{"compound": "Ca3 Ga8 Pd3", "space_group": "Immm, No. 71", "method": "ab initio molecular dynamics (r²SCAN, at a learned potential's melting point)", "AIMD crystal volume at the calculated melting temperature [Å³ per atom]": 19.62}